Calculated properties

compound  case  method  remark  result
clean Mo(110)  band of the in-plane vibration of H bonded to three Mo (mixed with the up-and-down vibration of H bonded to three Mo; the 2nd highest in wavenumber of 3 such; one mode per cell) at the reacting site after the step SiH3* → SiH2* + H* (earlier: SiH4 dissociates at its bond to H), 1.1 nm² cell  rev-vdW-DF2  not checked against measurements; the product may have lower forms  out-of-plane IR intensity per cell 0.0 km/mol
(101)-oriented alpha-cristobalite SiO2 with 4.9 Q3 Si-OH surface sites per nm²  band of the bend of OH bonded to Si (mixed with the Si-O stretch of OH bonded to Si; motion of the slab's own bonds; 3 modes per cell) at the reacting site before the step O-HfBr3* + H2O → O-HfBr2(OH)* + HBr (earlier: HfBr4 binds at O-H and loses Br as HBr), 1.6 nm² cell  PBEsol  not checked against measurements; less sure, as it couples to atoms that were held  out-of-plane IR intensity per cell 170 km/mol
otherwise H-covered Si(001)-2×1  band of the umbrella of GeH3 bonded to Ge (mixed with the umbrella of GeH3 bonded to Si; one mode per cell) at the reacting site after the step Ge2H6(g) → GeH3* + GeH3* (at the two atoms of one dimer (bare Si and bare Ge)), 2.4 nm² cell  PBEsol  not checked against measurements; the product may have lower forms; rough, from few k-points  infrared band strength per cell, summed over the two in-plane axes 260 km/mol
OH-covered monoclinic HfO2(-111) (2.3 terminal OH nm⁻², 2.3 bridging OH nm⁻²)  band of the antisymmetric deformation of CH3 bonded to C (4 modes per cell) at the reacting site after the step O-H* + GaEt3 → O-GaEt2* + C2H6, 1.3 nm² cell  r2SCAN+rVV10  not checked against measurements; the product may have lower forms  out-of-plane IR intensity per cell 7.8 km/mol